Compound, System, Theory, Remark, Activation energy in the easiest direction minus the bulk's [eV], "Activation energy in the easiest direction minus the bulk's, plus the segregation energy [eV]"
S diffusion along the Σ9 (221)[11̄0] STGB in fcc Rh, -, r²SCAN, this method missed its lab check; may depend on the cell's width, -1.42, -3.06
diffusion of Mg along the (101̄2)[12̄10] symmetric tilt GB in hcp Ru, -, r²SCAN, this method missed its lab check; may depend on the cell's width, -1.19, -1.78
S diffusion along the Σ5 (001) twist grain boundary in fcc Ir, -, RPBE, the same calculation in r2SCAN missed its lab check; may depend on the cell's width, -0.58, -2.12
Ru diffusion along the coincidence interface of Rh(111) with β-Si3N4(0001), "matched at 25:3 surface cells, rotated by 30°, Si3N4 strained by 2% and 2%", GGA-PBEsol, the same calculation in r2SCAN missed its lab check; an idealized interface; not relaxed in its magnetic state, -1.08, -1.17